- Lu2RuAgC in P4/mmm: HSE06 (remark: doubtful: it includes the strain energy of another functional's geometry) formation energy -0.47 eV per atom
- Mg₃Se₂Te in I4̄m2: vdW-DF-C09 formation energy -1.12 eV per atom